compound & space group & case & functional & result \\
\hline
CdZn2S3 & R3m & (11-20) surface, 7.8 Å film & HSE06 & average nearest-neighbor distance 2.322 Å; distance between the top and bottom atomic planes of the slab 6.635 Å; separation of the closest pair of atoms 2.248 Å \\
Nb4VC5 (niobium vanadium carbide) & - & (110) film, about 9 Å thick ({321} on the underlying cubic axes), with Ta for the outermost Nb & PBEsol & average nearest-neighbor distance 2.060 Å; geometric thickness (center to center of the outermost atoms) 7.880 Å; d_NN between a substituted site and the rest of the film 1.995 Å \\
Au2Cu8Ge & C2/m & (110) surface, 9.6 Å film & r²SCAN & average nearest-neighbor distance 2.489 Å; distance between the top and bottom atomic planes of the slab 8.369 Å; separation of the closest pair of atoms 2.413 Å \\
HfGeN2O & Cc & (010) surface, 6.2 Å film & r²SCAN & average nearest-neighbor distance 1.830 Å; distance between the top and bottom atomic planes of the slab 6.144 Å; separation of the closest pair of atoms 1.721 Å \\
Mn2CoSn & F-43m & (110) surface, 4.2 Å film & PBEsol & average nearest-neighbor distance 2.515 Å; distance between the top and bottom atomic planes of the slab 3.067 Å; separation of the closest pair of atoms 2.444 Å \\
Y2PdSe (yttrium palladium selenide) & R-3m & (11-20) surface plane, 7.9 Å film & r²SCAN & average nearest-neighbor distance 2.775 Å; distance between the top and bottom atomic planes of the slab 6.403 Å; separation of the closest pair of atoms 2.688 Å \\
Ru(11-20) slab & R-3m & 5.4 Å film & r²SCAN & average nearest-neighbor distance 2.554 Å; distance between the top and bottom atomic planes of the slab 3.799 Å; separation of the closest pair of atoms 2.551 Å \\
LaRhNiP2 (lanthanum rhodium nickel phosphide) & P4/nmm & (100) surface plane, 12.2 Å film & r²SCAN & average nearest-neighbor distance 2.426 Å; distance between the top and bottom atomic planes of the slab 10.82 Å; separation of the closest pair of atoms 2.157 Å \\